First-principles data

cleavage of the GeCl2(NH2)–Cl bond in gas-phase GeCl3(NH2) was studied in PBE0-D3(BJ)//ωB97X-D3(BJ) (remark: not checked against measurements), where its bond dissociation energy at 0 K equals 3.79 eV. Within r2SCAN+rVV10, Mn on Mo's site in free-standing monolayer 2H-MoSe2 (remark: not checked against measurements) is found to have a formation energy when neutral (from α-Mn and bcc Mo) of 1.67 eV. VOCl3/Cu(111), clean surface (undissociated, 1.14 molecules/nm²) was studied in r2SCAN+rVV10 (remark: this method missed its lab check), where its E_slab+ads − E_slab − E_ads,free equals -1.86 eV. Within r2SCAN+rVV10, the etch step (*Si)3SiH + H2O2(g) → (*Si)2SiH(OH) + *Si(OH) (H2O2 breaking the Si-Si back bond) on Si(111) with a full layer of H, one on each top Si atom (1.15 nm² surface cell) is found to have a length of the new Si-O bond in the product (shorter of two) of 1.69 Å and a length of the new Si-O bond in the product (longer of two) of 1.73 Å.